Simulation summary

Task: estimate the r2SCAN+rVV10 on r2SCAN geometries result for cleavage through a sheet of Au on Ir sites in the (111) plane of Ir (Fm3̄m) (gold sheet concentration 3.91/nm², equivalent to 1 in every 4 primitive planar cells, neutral supercell, split at an interlayer distance of 2.22 Å) (remark: the same calculation in r2SCAN missed its lab check).
Answer: change in the relaxed work of separation per Au atom (its segregation energy from the crystal to the new surface, negative if it embrittles) -1.45 eV and relative change in the relaxed work of separation (from the pure crystal's) -15.4 %